First-principles data

GaPt7 (Fm-3m), pair: Ga Pt | a learned potential | lowest energy to swap two atoms with a machine-learned force field (MLFF-optimized cells, not reoptimized by DFT): 0.35 eV | machine-learned potential energy difference, lowest competing ordering minus the given structure, in cells relaxed by that potential and not by DFT (smallest cells, or any size if clearly below that structure): -1 meV atom⁻¹
VTa2C2 (R-3m), pair: Ta V | a learned potential | lowest energy to swap two atoms with a machine-learned force field (MLFF-optimized cells, not reoptimized by DFT): -0.02 eV | machine-learned potential energy difference, lowest competing ordering minus the given structure, in cells relaxed by that potential and not by DFT (smallest cells, or any size if clearly below that structure): -34 meV atom⁻¹
Sn3Fe2Mn (Cmmm), pair: Fe Mn | a learned potential | lowest energy to swap two atoms with a machine-learned force field (MLFF-optimized cells, not reoptimized by DFT): 0.09 eV | machine-learned potential energy difference, lowest competing ordering minus the given structure, in cells relaxed by that potential and not by DFT (smallest cells, or any size if clearly below that structure): -1 meV atom⁻¹
chalcopyrite SnMgSb2, pair: Mg Sn | a learned potential | lowest energy to swap two atoms with a machine-learned force field (MLFF-optimized cells, not reoptimized by DFT): 0.70 eV | machine-learned potential energy difference, lowest competing ordering minus the given structure, in cells relaxed by that potential and not by DFT (smallest cells, or any size if clearly below that structure): 22 meV atom⁻¹
Ga2NiCo (Fm-3m), pair: Co Ni | a learned potential | lowest energy to swap two atoms with a machine-learned force field (MLFF-optimized cells, not reoptimized by DFT): -0.18 eV | machine-learned potential energy difference, lowest competing ordering minus the given structure, in cells relaxed by that potential and not by DFT (smallest cells, or any size if clearly below that structure): -20 meV atom⁻¹
Nb5Se2S2 (C2/m), pair: S Se | a learned potential | lowest energy to swap two atoms with a machine-learned force field (MLFF-optimized cells, not reoptimized by DFT): 0.15 eV | machine-learned potential energy difference, lowest competing ordering minus the given structure, in cells relaxed by that potential and not by DFT (smallest cells, or any size if clearly below that structure): 11 meV atom⁻¹
AgHg2InTe4 (I-42m), pair: Ag Hg | a learned potential | lowest energy to swap two atoms with a machine-learned force field (MLFF-optimized cells, not reoptimized by DFT): 0.17 eV | machine-learned potential energy difference, lowest competing ordering minus the given structure, in cells relaxed by that potential and not by DFT (smallest cells, or any size if clearly below that structure): 2 meV atom⁻¹
Sn2MnY (Pbam), pair: Mn Sn | a learned potential | lowest energy to swap two atoms with a machine-learned force field (MLFF-optimized cells, not reoptimized by DFT): 1.55 eV | machine-learned potential energy difference, lowest competing ordering minus the given structure, in cells relaxed by that potential and not by DFT (smallest cells, or any size if clearly below that structure): 31 meV atom⁻¹
HgBeTe2 (I-42d), pair: Be Hg | a learned potential | lowest energy to swap two atoms with a machine-learned force field (MLFF-optimized cells, not reoptimized by DFT): 0.46 eV | machine-learned potential energy difference, lowest competing ordering minus the given structure, in cells relaxed by that potential and not by DFT (smallest cells, or any size if clearly below that structure): 22 meV atom⁻¹
Co2Lu3Si3 (Cmcm), pair: Co Si | a learned potential | lowest energy to swap two atoms with a machine-learned force field (MLFF-optimized cells, not reoptimized by DFT): 1.72 eV | machine-learned potential energy difference, lowest competing ordering minus the given structure, in cells relaxed by that potential and not by DFT (smallest cells, or any size if clearly below that structure): 45 meV atom⁻¹
GaLi5Ge2O8 (Pc), pair: Ga Li | a learned potential | lowest energy to swap two atoms with a machine-learned force field (MLFF-optimized cells, not reoptimized by DFT): 0.08 eV | machine-learned potential energy difference, lowest competing ordering minus the given structure, in cells relaxed by that potential and not by DFT (smallest cells, or any size if clearly below that structure): -14 meV atom⁻¹
Au2Ti (I4/mmm), pair: Au Ti | a learned potential | lowest energy to swap two atoms with a machine-learned force field (MLFF-optimized cells, not reoptimized by DFT): 1.99 eV | machine-learned potential energy difference, lowest competing ordering minus the given structure, in cells relaxed by that potential and not by DFT (smallest cells, or any size if clearly below that structure): 135 meV atom⁻¹